the reaction Ru(Me-amd)2(CO)2* → Ru(Me-amd)(CO)2* + Me-amd* on Ru(0001) precovered with 5.0 CH3 per nm² (1.59 nm² cell, Me-amd: N,N'-dimethylacetamidinate) was studied in rev-vdW-DF2 (remark: DFT didn't follow the whole path), where its breaking Ru-N bond distance at the TS equals 2.61 Å, its ν‡ (magnitude of the imaginary frequency, fixed slab) equals 65 1/cm, its net Bader charge of the adsorbate at the transition state equals -1.38 e and its zero-point energy correction to the forward activation energy equals -0.01 eV.

The V_{Ge}–Bi_{Ge} complex in alpha-germanium (most stable configuration of each charge state) was studied in HSE, where its formation energy relative to the unstrained crystal at -1.5% hydrostatic volume strain, charge -2, Fermi energy at the valence band edge equals -35 meV, its formation energy relative to the unstrained crystal at +1.5% hydrostatic volume strain, charge -2, Fermi energy at the valence band edge equals 20 meV, its formation energy shift for q = -2 at E_F = E_V under -2% in-plane biaxial strain on (001), energetically preferred orientation equals -392 meV, its formation energy shift for q = -2 at E_F = E_V under +2% in-plane biaxial strain on (001), energetically preferred orientation equals -408 meV, its formation energy at -1% strain under [110] uniaxial stress relative to the unstrained crystal, charge state -2, energetically most favourable orientation, Fermi level at the valence band maximum equals -186 meV and its formation energy at +1% strain under [110] uniaxial stress relative to the unstrained crystal, charge state -2, energetically most favourable orientation, Fermi level at the valence band maximum equals -124 meV.

Silver diffusion via vacancies in ScAl (Pm-3m) (on the Al sublattice, in a pair with one Al vacancy) was studied in RPBE on r²SCAN geometries (remark: not checked against measurements), where its binding energy of the solute–vacancy pair (positive values mean binding) equals -0.02 eV.

Within rev-vdW-DF2, the band of the symmetric Mo-O stretch of O bonded to Hf and Mo (one mode per cell) at the reacting site after the step O-H* + O-MoO2Cl* → (O)2MoO2* + HCl (earlier: MoO2Cl2 binds at O-H and loses Cl as HCl) on hydroxylated (-111) surface of monoclinic HfO2 with 2.3 terminal OH/nm² and 2.3 bridging OH/nm² (lateral cell size 1.3 nm²) (remark: not checked against measurements; other bonds also changed, which the equation doesn't show; the product may have lower forms) is found to have an infrared intensity I_⊥ (per cell, field perpendicular to the surface plane) of 120 km/mol.

Within r²SCAN with half a core hole, an O atom (neighbours Ga at 1.93 Å (which has 3 O), Zn at 1.96 Å (4 O), In at 2.13 Å (5 O), Zn at 2.25 Å (5 O); 3.06 Å from the defect) at an O vacancy (charge 0; the missing O was bonded to 2 Ga and 1 Zn; nearest metals Ga at 1.5 Å, Ga at 1.7 Å, Zn at 2.0 Å, Zn at 3.5 Å and Ga at 3.6 Å) in a-In–Ga–Zn–O with cation ratio In:Ga:Zn = 1:1:2 (1 eV broadening, energies calibrated against the measured ZnO peak) (remark: not checked against measurements; a learned potential made the glass) is found to have a maximum cross-section σ_max of the 1st of 3 O K-edge absorption peaks of 0.83 Mb, an O K-edge XANES peak height (absolute cross section, 2nd of 3 peaks) of 1.16 Mb and a maximum cross-section of the 3rd of 3 peaks in the O K-edge absorption spectrum of 0.58 Mb.

W dissolved in niobium disilicide (P6_222) (chemical-potential range limited by precipitation of the pure elements or by vacancies forming spontaneously, without other compounds as competing phases) was studied in RPBE on r²SCAN geometries (remark: not checked against measurements), where its Q_int (equilibrium, Nb-rich, from the most stable site) equals 4.95 eV and its Q_int (equilibrium, Si-rich, from the most stable site) equals 6.53 eV.

The removal of one surface atom as NH3(g) on H-adsorbed ZrN(100) (θ = 14.3 H/nm², initially adsorbate-free surface) (lateral cell area of 0.84 nm²) was studied in RPBE//r²SCAN+rVV10 (remark: not checked against measurements; a rebuilt layer, which a real surface needn't reach; an upper bound), where its E_removal (easiest site found, any ligands from the surface) equals 1.06 eV.

Within RPBE//rev-vdW-DF2, the reaction Co(tmeda)Cl2* → Co(CH3N(CH2)CH2CH2N(CH3)CH3)Cl2* + H* on Co/Si-terminated CoSi2(110) (tmeda: tetramethylethylenediamine) (remark: this method puts whole depositions too far uphill) is found to have a surface reaction energy ΔE, each adsorbate in its own cell of -0.23 eV.